Computed values

crystal, space group, system, functional, remark, result
L12 titanium trialuminide, "Pm-3m, cubic", germanium dissolved at low concentration, r²SCAN, it replaces Al, ΔH_soln (at solute saturation) 0.62 eV; change in volume on solute incorporation 0.0 Å³ per solute atom
niobium boride Nb3B2, "P4/mbm, tetragonal", copper dissolved at low concentration, r²SCAN, it replaces B, ΔH_soln (at solute saturation) 1.02 eV; change in volume on solute incorporation 7.7 Å³ per solute atom
CsCl-type nickel monoaluminide, -, arsenic dissolved at low concentration, r²SCAN, it replaces Al, ΔH_soln (at solute saturation) 1.01 eV; change in volume on solute incorporation 1.6 Å³ per solute atom
intermetallic Ni3Sn4, "C2/m, monoclinic", tellurium dissolved at low concentration, r²SCAN, it replaces Sn, ΔH_soln (at solute saturation) 0.72 eV; change in volume on solute incorporation 2.7 Å³ per solute atom
intermetallic La2Rh3Sn5, "Ibam, orthorhombic", copper dissolved at low concentration, r²SCAN, it replaces Rh, ΔH_soln (at solute saturation) -0.05 eV; change in volume on solute incorporation 1.0 Å³ per solute atom
LaNi2Al3, Cmcm, dilute Si solute, r²SCAN, it replaces Al, ΔH_soln (at solute saturation) 0.21 eV; change in volume on solute incorporation -4.0 Å³ per solute atom
Zr2InN, P63/mmc, dilute Cu solute, r²SCAN, it replaces In, ΔH_soln (at solute saturation) 0.85 eV; change in volume on solute incorporation -4.2 Å³ per solute atom
Hf6CO, "P-31c, trigonal", iridium dissolved at low concentration, r²SCAN, it replaces O, ΔH_soln (at solute saturation) 2.86 eV; change in volume on solute incorporation 18.8 Å³ per solute atom
molybdenum hemicarbide, "Pbcn, orthorhombic", tin dissolved at low concentration, r²SCAN, it replaces Mo, ΔH_soln (at solute saturation) 3.09 eV; change in volume on solute incorporation 4.7 Å³ per solute atom
zirconium iron silicide Zr2Fe3Si, "P63/mmc, hexagonal", gallium dissolved at low concentration, r²SCAN, it replaces Si, ΔH_soln (at solute saturation) 0.13 eV; change in volume on solute incorporation 2.7 Å³ per solute atom
chromium nickel phosphide CrNiP, "Pnma, orthorhombic", manganese dissolved at low concentration, r²SCAN, it replaces Cr, ΔH_soln (at solute saturation) -0.04 eV; change in volume on solute incorporation 0.5 Å³ per solute atom; impurity magnetic moment 3.5 Bohr magnetons
Ti4Ge3Si, P21/m, dilute P solute, r²SCAN, it replaces Ge, ΔH_soln (at solute saturation) 0.43 eV; change in volume on solute incorporation -4.5 Å³ per solute atom
Ta4C3N, Pm-3m, dilute Ge solute, r²SCAN, it replaces Ta, ΔH_soln (at solute saturation) 2.80 eV; change in volume on solute incorporation 0.5 Å³ per solute atom
tungsten iron boride WFeB, "Pnma, orthorhombic", aluminum dissolved at low concentration, r²SCAN, it replaces Fe, ΔH_soln (at solute saturation) 1.22 eV; change in volume on solute incorporation 2.0 Å³ per solute atom
transjordanite (dinickel phosphide), -, tin dissolved at low concentration, r²SCAN, it replaces P, ΔH_soln (at solute saturation) 1.02 eV; change in volume on solute incorporation 10.2 Å³ per solute atom
Mo3Pd2N, P4132, dilute Nb solute, r²SCAN, it replaces Mo, ΔH_soln (at solute saturation) 0.60 eV; change in volume on solute incorporation 2.1 Å³ per solute atom
tantalum monoarsenide, "I41md, tetragonal", zirconium dissolved at low concentration, r²SCAN, it replaces Ta, ΔH_soln (at solute saturation) 0.40 eV; change in volume on solute incorporation 5.3 Å³ per solute atom
Sr2CoScAsO3, P4/nmm, dilute Si solute, r²SCAN, it replaces Sc, ΔH_soln (at solute saturation) 1.53 eV; change in volume on solute incorporation -17.9 Å³ per solute atom
NiPdSi2, P21/m, dilute Sb solute, r²SCAN, it replaces Si, ΔH_soln (at solute saturation) 0.98 eV; change in volume on solute incorporation 11.0 Å³ per solute atom
tau-Ta2Ni21B6, -, dilute oxygen replacing boron, r²SCAN, -, ΔH_soln (at solute saturation) 3.94 eV; change in volume on solute incorporation 2.2 Å³ per solute atom
scandium zirconium nitride ScZrN2, "P4/mmm, tetragonal", rhodium dissolved at low concentration, r²SCAN, it replaces Sc, ΔH_soln (at solute saturation) 2.15 eV; change in volume on solute incorporation 0.3 Å³ per solute atom; impurity magnetic moment 1.4 Bohr magnetons
Ta2GaC MAX phase, -, copper dissolved at low concentration, r²SCAN, it replaces Ga, ΔH_soln (at solute saturation) 0.69 eV; change in volume on solute incorporation 1.7 Å³ per solute atom
L12-ordered Cu3Ag, -, tin dissolved at low concentration, r²SCAN, it replaces Ag, ΔH_soln (at solute saturation) -0.04 eV; change in volume on solute incorporation 4.3 Å³ per solute atom
pyrochlore yttrium iridate, -, copper dissolved at low concentration, r²SCAN, it replaces Y, ΔH_soln (at solute saturation) 0.44 eV; change in volume on solute incorporation -5.3 Å³ per solute atom; impurity magnetic moment 0.1 Bohr magnetons